DFT-PBEsol gives K2NiBr5 (space group #107) an average volume per atom of 31 A^3/atom.
DFT (LDA) predicts that Rb4SSe (space group #166) (remark: doubtful: it includes the strain energy of another functional's geometry) has an enthalpy of formation of -1.1 eV atom⁻¹.
rev-vdW-DF2 predicts that As2SSe2 (space group #166) (-1.5% biaxial strain in the (0001) plane) has a strain energy of 4.135 meV per atom and an average of the two in-plane principal stresses (tension taken as positive) of -1.975 GPa.
DFT-PBEsol predicts that Al2SbAs (space group #123) (-1.2% uniaxial strain along [110]) has a density of states within about 0.2 eV of the Fermi energy of 0.513 states/eV per atom, a strain energy of 1.332 meV per atom and a stress along the uniaxial loading direction (positive for tension) of -1.723 GPa.
MACE-MPA-0+D3(BJ) (machine-learned potential) gives In3GaS4 (space group #160) (on the lattice of In3GaSe4) a frequency of the lowest Γ-point optical mode (negative values denote imaginary frequencies) of 11.89 1/cm.
hybrid DFT (HSE06) gives Cd4Zn4S5Se3 (space group #156) a calculated lowest direct bandgap of 1.598 eV.
rigid-ion Morse (force field) predicts that Al2ZrO5 (space group #63) (+1% biaxial strain in the (001) plane, other dimensions held) has a strain energy of 3.216 meV per atom and an average of the two in-plane principal stresses (tension taken as positive) of 4.484 GPa.
BEEF-vdW gives Sc3PtZn3Si2 (space group #189) a calculated energy gap of 0.0 eV.
SevenNet-l3i5 (machine-learned potential) gives Sr2ZrO3F2 (space group P4/nmm) an enthalpy of formation of -3.4 eV atom⁻¹.
DFT-PBEsol gives Sc2PbTiO6 (space group R3) an elastic stiffness coefficient c13 of 101.9 GPa, an elastic stiffness coefficient c33 of 220.4 GPa, an elastic stiffness coefficient c44 of 53.70 GPa, a ν (Hill average) of 0.329, a polycrystalline longitudinal sound velocity of 6.337 km/s and a transverse wave speed c_T in a polycrystalline solid of 3.199 km/s.
BLYP gives Ta2ZrCN2 (space group P3m1) (remark: doubtful: it includes the strain energy of another functional's geometry) an enthalpy of formation of -1.0 eV atom⁻¹.
DFT (r2SCAN) predicts that HfTaNbC3 (space group #156) has a ρλ along the c-axis of 14.09 10⁻¹⁶ Ω m².